DFT results

r2SCAN + SOC run on Sr2Ca2P2O in I4/mmm finished: undoped conductivity over relaxation time (900 K) = 0.00083 ×10¹⁸ per Ω m s
r2SCAN + SOC run on low-temperature monoclinic BaBiO3 in P21/c (remark: The undoped crystal's own electrons and holes change the coefficient by 10 μV/K or more up to 10¹⁸ per cm³ at 300 K, up to 10²⁰ at 600 K and up to 10²⁰ at 900 K, and the second set's often at heavier doping and lower temperature too. Those values, of which some even have their sign reversed, hang on the gap, and on giving electrons and holes the same relaxation time. r2SCAN usually makes a gap too narrow. HSE06 gives these bands a gap of 0.60 eV) finished: undoped conductivity over relaxation time (third, 300 K) = 0.031 ×10¹⁸ per Ω m s, undoped conductivity over relaxation time (third, 600 K) = 0.88 ×10¹⁸ per Ω m s, undoped conductivity over relaxation time (third, 900 K) = 3.4 ×10¹⁸ per Ω m s
HSE06 + SOC run on Ag5PTe2S4 in Amm2 finished: undoped conductivity over relaxation time (c, 300 K) = 3.9 ×10¹⁸ per Ω m s, undoped conductivity over relaxation time (c, 600 K) = 33 ×10¹⁸ per Ω m s, undoped conductivity over relaxation time (c, 900 K) = 73 ×10¹⁸ per Ω m s
r2SCAN + SOC run on Cu3VTe3Se in R3m (remark: The undoped crystal's own electrons and holes change the coefficient by 10 μV/K or more up to 10¹⁸ per cm³ at 600 K and up to 10¹⁹ at 900 K, and the second set's often at heavier doping and lower temperature too. Those values hang on the gap, and on giving electrons and holes the same relaxation time. r2SCAN usually makes a gap too narrow. HSE06 gives these bands a gap of 1.03 eV) finished: undoped conductivity over relaxation time (600 K) = 0.027 ×10¹⁸ per Ω m s, undoped conductivity over relaxation time (900 K) = 0.35 ×10¹⁸ per Ω m s